Simulation summary

compound, symmetry, method, magnetic moment per atom [Bohr magnetons per atom]
Ag1 Ge32 Si31, P-43m, r²SCAN, 0.00